First-principles data

crystal; symmetry; case; functional; remark; result
As₂BaMn₂O; P4/mmm; neutral manganese vacancy, pure-element reservoirs, 24-atom supercell; HSE06; doubtful: it includes the strain energy of another functional's geometry; defect formation enthalpy ΔHf 1.55 eV
Sc₂SiTe; R3̄m; -; HSE06; -; calculated band-gap energy 0.00 eV
Au₄Hf₃Ti; Fmm2; -; HSE06; -; calculated band-gap energy 0.00 eV
ScFe4P2; P42/mnm; (001) surface, 8.8 Å film; HSE06; doubtful: it includes the strain energy of another functional's geometry; surface formation energy 1.48 J m⁻²
Mg₄Pd₂Sr; P4₂/mnm; gold substitutional on palladium, 1-in-8 replacement; r2SCAN; -; "cell length a 8.350 Å; c-axis lattice parameter 4.419 Å; mean dopant-site bond length (CN = 6) 2.802 Å; relative variation of the volume per atom 0.538 %"
cubic niobium-tin; -; calcium substitutional on tin, 1-in-8 replacement; HISS; -; electronic density of states near the Fermi level (within about 0.4 eV) 0.764 states/eV per atom
TiW₃ (110) surface; Fm3̄m; 6.7 Å thick; r2SCAN; -; calculated band-gap energy 0.00 eV
ZrNb2C3; Immm; (010) surface, 9.0 Å film; PBEsol; -; electron work function 3.54 eV
C₄Hf₂SiZr (112̄0) surface; P3m1; 3.5 Å thick; r2SCAN; -; surface formation energy 1.64 J m⁻²
SrSe3; P-421m; -; PET-OMat-S (machine-learned potential); -; mean atomic volume 26.7 A^3/atom
CdO₃Zn₂; Pm; aluminum substitutional on zinc (site 2 of 4), 1-in-8 replacement; r2SCAN; -; "cell length a 5.850 Å; b lattice parameter 3.289 Å; c-axis lattice parameter 8.147 Å; mean dopant-site bond length (CN = 4) 1.792 Å; relative variation of the volume per atom -0.568 %"
4H-AgI; P63mc; sheet, 3 layers; LDA; -; E_vac − E_VBM 5.84 eV